DFT results

With HSE06, we obtain for the complex formed by platinum on a lattice site and nitrogen on a lattice site (Pt_Si–N_Si) in elemental silicon (charge 0, spin 1/2, about C1 symmetry, nucleus: Si with 4 Si at 2.35 to 2.36 Å, 5.98 Å from the atom with the most spin) (remark: this charge is never the stable one; the isotropic part lacks core polarization) a ²⁹Si HFC Axx (principal value of smallest magnitude) of -23.9 MHz, a ²⁹Si principal hyperfine coupling constant (intermediate in magnitude) of -24.5 MHz and a ²⁹Si principal hyperfine coupling constant of largest magnitude of -36.0 MHz.
With HSE06, we obtain for the complex formed by oxygen at an interstitial site and substitutional germanium on the silicon site (Oᵢ–Ge_Si) in beta-trisilicon tetranitride (charge -1, spin 1/2, about C1 symmetry, nucleus: Si with 4 N at 1.71 to 1.74 Å, 2.84 Å from the atom with the most spin) (remark: this charge is never the stable one; the isotropic part lacks core polarization) a ²⁹Si HFC Axx (principal value of smallest magnitude) of 0.77 MHz, a ²⁹Si principal hyperfine coupling constant (intermediate in magnitude) of 3.27 MHz and a ²⁹Si principal hyperfine coupling constant of largest magnitude of 3.44 MHz.
Calculations on interstitial W in 4H-SiC in P63mc (4H polytype, charge +3, spin 1/2, about Cs symmetry, nucleus: Si with 4 C at 1.83 to 1.99 Å and 1 W at 2.50 Å, 2.5 Å from the atom with the most spin, mean of 2 alike) with HSE06 (remark: the isotropic part lacks core polarization) yield a ²⁹Si HFC Axx (principal value of smallest magnitude) of 11.5 MHz, a ²⁹Si principal hyperfine coupling constant (intermediate in magnitude) of 14.2 MHz and a ²⁹Si principal hyperfine coupling constant of largest magnitude of 15.6 MHz.
Calculations on nitrogen at an interstitial site (Nᵢ) in α-quartz silicon dioxide in P3₂21 (charge 0, spin 1/2, about C1 symmetry, nucleus: Si with 3 O at 1.60 to 1.61 Å and 1 N at 1.74 Å, 2.41 Å from the atom with the most spin) with HSE06 (remark: the isotropic part lacks core polarization) yield a ²⁹Si HFC Axx (principal value of smallest magnitude) of 15.2 MHz, a ²⁹Si principal hyperfine coupling constant (intermediate in magnitude) of 17.0 MHz and a ²⁹Si principal hyperfine coupling constant of largest magnitude of 18.9 MHz.